First-principles data

[PBEsol on HSE06 geometries] c-Si, S_Si defect, charge +1, spin 1/2, about C3v symmetry, nucleus: Si with 4 Si at 2.36 to 2.37 Å, 8.06 Å from the atom with the most spin, mean of 3 alike: Voronoi spin population of the atom = 0.005 electrons